SiCl₄ adsorbed at a fluorinated α-Al₂O₃(0001) surface carrying 5.1 singly coordinated and 5.1 bridging F atoms per nm², not dissociated, surface concentration 0.73E14 cm-2 / HSE06-D3//r²SCAN+rVV10 (remark: not checked against measurements) / adsorption energy (negative if bound): -0.42 eV
BN in F-43m, interstitial O / DD-RSH-CAM (remark: a lower state may be missing; this method missed its lab check on levels) / ZPL (e⁻ capture at q = +1): 4.62 eV / reorganisation energy λ for electron capture by a centre of charge +1: 0.66 eV / avg. phonon energy (e⁻ capture at q = +1): 157 meV / lower bound to the Huang-Rhys S factor for electron capture at a centre in charge state +1: 4.2 / classical NMP barrier (e⁻ capture, initial charge state +1): 5.94 eV / free-to-bound emission peak (radiative electron capture, initial q = +1): 3.96 eV
pristine (100) surface of TiN, reaction MoCl5 → MoCl4* + Cl* at a full inhibitor layer of benzotriazole (bound by benzotriazole → C6H4N3* + ½ H2; 5.0 per nm²), less one molecule per cell,, 1.78 nm² surface unit cell / rev-vdW-DF2//r²SCAN+rVV10 (remark: not checked against measurements; the top may be a constrained point on the way into the layer) / energy of the transition state with respect to the separated reactants: 0.75 eV / ETS(inhibited) − ETS(uninhibited), each at its best site: 5.58 eV
m-HfO₂, substitutional Ti impurity at the Hf site, charge -1, spin 1/2, about C1 symmetry, nucleus: O with 2 Hf at 2.02 to 2.04 Å and 1 Ti at 2.06 Å, 2.06 Å from the atom with the most spin / HSE06 / isotropic ¹⁷O HFCC: 2.88 MHz / A_dip(¹⁷O) (A∥ = A_iso + 2A_dip): -1.06 MHz / nuclear quadrupole coupling constant of ¹⁷O: 0.66 MHz / η: 0.79 / atomic spin population (Voronoi partitioning): 0.000 electrons / spin-up minus spin-down p occupation in the atom's PAW sphere: -0.006 electrons
gas-phase dissociation RhCp(C2H4)(CO)⁺ → RhCp(C2H4)⁺ + CO / ωB97M-V//ωB97X-D3(BJ) (remark: not checked against measurements; far from the other functionals) / ΔE_diss(0 K): 1.48 eV
an isolated pair of neutral S and Pd atoms, lowest electronic state found, the interaction energy over the bare nuclei's repulsion / scalar-relativistic r²SCAN (remark: not checked against measurements) / screening function at an interatomic distance of 2 Å: -0.000614
Br⁻ formation from gaseous PtOBr by electron-induced ion-pair dissociation, leaving PtO⁺ / B2GP-PLYP-D3(BJ)//ωB97X-D3(BJ) (remark: not checked against measurements; a ground state's spin is unsure) / minimum energy thermochemically required for the reaction at 0 K: 9.50 eV
free pair of neutral calcium and arsenic atoms, lowest-energy state found, zero impact parameter, as a function of c.m. collision energy / scalar-relativistic LDA (remark: not checked against measurements) / distance of closest approach r0 at E = 1 eV: 1.886 Å / distance of closest approach r0 at E = 3 eV: 1.770 Å / distance of closest approach r0 at E = 10 eV: 1.552 Å / distance of closest approach r0 at E = 30 eV: 1.299 Å / distance of closest approach r0 at E = 100 eV: 1.022 Å / distance of closest approach r0 at E = 300 eV: 0.763 Å
amorphous GaZnO_x (Ga/Zn = 1/2), Ga atom (bonded to 5 O at 1.89 to 2.12 Å), pristine structure from quench run 1 / LAK on r²SCAN geometries (remark: such values missed their lab check; a learned potential made the glass) / ⁷¹Ga quadrupolar coupling constant C_Q: -23.8 MHz
amorphous SiO2 with 4.1 OH per nm², reaction [CHO2]* + Hf(NMe2)4 → NMe2* + [CHO2]Hf(NMe2)3 (Hf(NMe2)4 = tetrakis(dimethylamido)hafnium) at a full inhibitor layer of HCOOH (bound by HCOOH + OH* → CHO2* + H2O; 4.1 per nm²), less one molecule per cell,, 1.45 nm² cell / ωB97M-V//r²SCAN+rVV10 (remark: not checked against measurements; a higher saddle may lie on the way; one patch of a glass that a learned potential made; the slab has a lower form) / energy of the transition state with respect to the separated reactants: -0.37 eV / activation energy from the adsorbed state: 0.81 eV
Mo(110), with half a layer of O in threefold hollows (2×1), F atom (in F4Mo; bonded to Mo, and to Mo of the surface) of reacted MoF6 (split into F4Mo (on Mo and O) and 2 × F (on Mo)), coverage 0.89 per nm² / r²SCAN+rVV10 (remark: other products may be lower) / bond distance R(F–Mo): 2.15 Å / bond length between adsorbate F and surface Mo: 2.02 Å / vertical distance above the highest heavy atom of the adsorbate-free surface: 0.9 Å
H + RhCl₃ → HCl + RhCl₂ (abstraction, gas phase) / PW6B95-D3(BJ)//ωB97X-D3(BJ) (remark: the same calculation in ωB97M-V missed its lab check on activation energies; a ground state's spin is unsure) / activation enthalpy at 298 K relative to the separated reactants on the doublet surface: -202.6 kJ/mol